First-principles data

formula & symmetry & case & functional & remark & result & measured \\
\hline
sodium iron arsenide & P4/nmm, tetragonal & [001] axis strained uniaxially by +1% & revPBE & doubtful & average DOS within approximately ±0.2 eV of the Fermi level 0.516 states/eV per atom & - \\
Ti$_2$VMoN$_4$ & Cm, monoclinic & biaxially strained by +1.2% in the (010) plane & DFT-PBE & - & average DOS within approximately ±0.2 eV of the Fermi level 0.474 states/eV per atom; E$_{strain}$ 4.032 meV/atom; average in-plane stress (σ$_{xx}$ + σ$_{yy}$)/2 (tensile > 0) 5.763 GPa & - \\
Pt$_3$Fe & Pm$\bar{3}$m, cubic & in the unit cell of Ni$_3$Fe & DFT-PBE & - & average DOS within approximately ±0.2 eV of the Fermi level 1.076 states/eV per atom; average Fermi velocity 3.803 10⁵ m/s; spin polarization around the Fermi energy -33.48 %; G$_{Hill}$ 272.8 GPa; isotropic Young's modulus in the Voigt–Reuss–Hill (VRH) scheme 735.6 GPa; elastic modulus C$_{11}$ 1031 GPa & - \\
ReSeTe & P$\bar{6}$m2, hexagonal & - & DFT-PBE & - & average DOS within approximately ±0.2 eV of the Fermi level 0.849 states/eV per atom; spin polarization around the Fermi energy 16.27 %; maximum site-projected spin moment 0.567 μB & - \\
LiCaAlP2 & Pmmm & -0.75% biaxial strain in the (001) plane & DFT-PBE & - & average DOS within approximately ±0.2 eV of the Fermi level 0.511 states/eV per atom; average in-plane stress (σ$_{xx}$ + σ$_{yy}$)/2 (tensile > 0) 0.152 GPa & - \\
Ti$_2$P$_2$As$_3$I$_3$ & Cm, monoclinic & [010] axis strained uniaxially by +3% & PBE+D3(BJ) & - & average DOS within approximately ±0.2 eV of the Fermi level 0.497 states/eV per atom; E$_{strain}$ 3.796 meV/atom; longitudinal stress in uniaxial tension (+) or compression (−) 1.503 GPa & - \\
Ta$_2$Nb$_4$C$_3$ & C2/m, monoclinic & C2/m configuration, 50% heteroatomic pairs & DFT-PBEsol & - & average DOS within approximately ±0.2 eV of the Fermi level 0.332 states/eV per atom & - \\
ordered Sn$_{0.25}$Si$_{0.25}$Ge$_{0.5}$ & R3m, rhombohedral & - & LAK & doubtful & average DOS within approximately ±0.2 eV of the Fermi level 0.012 states/eV per atom & - \\
fluorite-type CoSi2 & Fm-3m & at 4.5 GPa & DFT-PBE & - & average DOS within approximately ±0.2 eV of the Fermi level 0.343 states/eV per atom; average Fermi velocity 7.467 10⁵ m/s & - \\
cubic PbVO$_3$ & Pm$\bar{3}$m, cubic & - & WC & - & average DOS within approximately ±0.2 eV of the Fermi level 0.381 states/eV per atom & - \\
A15 Nb$_3$Ga & - & +3% strain along [001], no Poisson relaxation & DFT-PBE & - & average DOS within approximately ±0.2 eV of the Fermi level 1.534 states/eV per atom; E$_{strain}$ 10.40 meV/atom; longitudinal stress in uniaxial tension (+) or compression (−) 6.693 GPa & - \\
bcc iron & Im$\bar{3}$m, cubic & - & DFT-PBE & - & average DOS within approximately ±0.2 eV of the Fermi level 0.962 states/eV per atom; average Fermi velocity 3.962 10⁵ m/s; spin polarization around the Fermi energy 47.85 %; G$_{Hill}$ 86.91 GPa; isotropic Young's modulus in the Voigt–Reuss–Hill (VRH) scheme 226.8 GPa; elastic modulus C$_{11}$ 279.1 GPa & shear modulus 83 GPa (298 K), Young's modulus 200 GPa (bcc, 298 K), C11 237 GPa (α, bcc, single crystal, 298 K) \\